molecular O₂ interstitial defect in amorphous GaZnO (Ga/Zn = 1/1), mean over sites beside voids
functional: HSE06 (relaxed in HSE06)
remark: a learned potential made the glass; not checked against measurements; it may sooner change its charge at most sites; a lower hop is often missed; one hop doesn't show how mobile it is
lowest single-hop diffusion barrier for O₂ (q = 0): 1.26 eV